DFT results

According to PBEsol on r2SCAN+rVV10 geometries, the perovskite polymorph of LaScO3 (pseudomorphic (110) layer, equibiaxial strain 0%, crystal symmetry P-1, pseudocubic axis convention a ≤ b) (remark: this method missed its lab check) has a high-frequency dielectric constant along a of 4.99, a high-frequency dielectric constant along b of 5.14 and an ε_∞ (E ∥ c) of 5.14.